Simulation summary

crystal  space group  system  method  remark  result
Cd2Zn2Se3Te  Pm  As substituting for Se (site 5 of 6), 1 in 12  HSE06  -  calculated energy separation between the highest filled and lowest empty states 0.000 eV
4Hb-TaS2  -  substitutional antimony on the sulfur site (site 1 of 2), 1 out of 24  rVV10  -  density of states N(E) averaged over approximately EF ± 0.4 eV 0.548 states/eV per atom
Mg2HfZn3  P4/mmm  -  rev-vdW-DF2  -  density of states N(E) averaged over approximately EF ± 0.2 eV 0.390 states/eV per atom
monoclinic Br4 Cl2 Ru1 Tl2(001) surface  C2/m, monoclinic  17.5 Å thick layer  r²SCAN  -  valence band maximum below the vacuum level 5.89 eV
Hf3Ge2  P4/mbm  Ir substituting for Ge, 1 in 12  optPBE-vdW  -  density of states N(E) averaged over approximately EF ± 0.4 eV 0.702 states/eV per atom
rhombohedral cesium scandium sulfide (CsScS2)  R3m, rhombohedral  (11-20) surface plane, 13.4 Å thick layer  HSE06  -  surface energy γ 0.35 J/m2
Ca2ScO3  Immm  (001) surface, 4.9 Å film  HSE03  -  E_vac − EF 3.06 eV
B1 GaN  -  substitutional tungsten on the gallium site, 1 out of 16  PBEsol  doubtful: the moment doesn't fit the electron count, so bands are partly filled on this k-mesh  total spin moment per cell 2.157 Bohr magnetons; largest atomic spin magnetic moment 1.473 Bohr magnetons
tetragonal vanadium sulfide (V5S4)  I4/m, tetragonal  substitutional iodine on the sulfur site, 1 out of 12  PBEsol  -  density of states N(E) averaged over approximately EF ± 0.4 eV 0.669 states/eV per atom
PtAu3In2  C2/m  (100) surface, 19.0 Å film  PBEsol  -  surface energy γ 1.07 J/m2
LaRhAgGa2  P4/nmm  (100) surface, 6.5 Å film  HSE06  -  density of states N(E) averaged over approximately EF ± 0.2 eV 0.462 states/eV per atom
tetragonal Zr4FeGa intermetallic  P4/mcc, tetragonal  (110) surface plane, 9.1 Å thick layer  r²SCAN  -  density of states N(E) averaged over approximately EF ± 0.2 eV 0.818 states/eV per atom
monoclinic calcium copper fluoride (CaCuF5)  C2/c, monoclinic  substitutional oxygen on the fluorine site (site 1 of 3), O doping level: 10%  PBEsol+DMFT  not the ground state  largest local d moment surviving at long times in the paramagnet 1.330 Bohr magnetons; largest instantaneous d-electron local moment 1.535 Bohr magnetons
rhombohedral La6Ir2PtNi intermetallic  R3, rhombohedral  substitutional copper on the platinum site, 1 out of 4  r²SCAN+SOC  -  density of states N(E) averaged over approximately EF ± 0.4 eV 0.772 states/eV per atom
monoclinic zinc zirconium fluoride (Zn2ZrF8)  C2/m, monoclinic  -  PET-MAD-S 1.6 (machine-learned potential)  -  Voigt–Reuss–Hill shear modulus 27.01 GPa; Hill Young's modulus EH 71.77 GPa; Poisson's ratio νH in the Hill approximation 0.329; vL (polycrystal) 4.883 km s⁻¹; speed of sound (shear waves, polycrystal) 2.467 km s⁻¹; elastic-constant Debye temperature TD 352.7 K
tetragonal Pd3Au4Bi intermetallic  I4/mmm, tetragonal  neutral bismuth vacancy, 32-site supercell  PBEsol  -  density of states N(E) averaged over approximately EF ± 0.4 eV 0.535 states/eV per atom